Simulation summary

crystal; symmetry; case; theory; result
Sc3HfC2S2; P3m1; Te_{S} center (next to 3 Hf and 3 Sc), 1 in 8; DFT-HSE06; substitution energy E_sub 2.71 eV
CsRbBr2F2; Cmcm; -; DFT-r2SCAN; B0 21 GPa